First-principles data

Within r2SCAN+SOC, hole carriers in orthorhombic Ba(OCN)I in Pnma is found to have a thermoelectric power (TEP) at 900 K with doping of 1e+18 per cubic centimetre of 744 uV/K, a thermoelectric power (TEP) at 900 K with doping of 1e+19 per cubic centimetre of 546 uV/K, a thermoelectric power (TEP) at 900 K with doping of 1e+20 per cubic centimetre of 348 uV/K and a thermoelectric power (TEP) at 900 K with doping of 1e+21 per cubic centimetre of 155 uV/K.
Within r2SCAN+SOC, hole carriers in orthorhombic Mg2(BO3)F in Pnma (remark: The holes are so heavy that they may hop rather than move in bands, which the calculation assumes) is found to have a maximum power factor divided by relaxation time at 300 K of 15 ×10¹⁰ W/(m K² s), a maximum power factor divided by relaxation time at 600 K of 14 ×10¹⁰ W/(m K² s) and a maximum power factor divided by relaxation time at 900 K of 13 ×10¹⁰ W/(m K² s).